DFT results

With r2SCAN+rVV10, we obtain for a free-standing (101) film of 8 cation layers cut from tetragonal (P42/nmc) ZrO2 (indexed on a 3.6 × 3.6 × 5.2 Å cell, with 4 × (O replaced by 2 F) on each face per 45 Å² cell) (remark: not checked against measurements; it may have no barrier to the lower form; only metastable) a percent change in the distance between cation planes 7 and 8 with respect to the bulk (counting from the side with the higher vacuum level) of 4.8 %.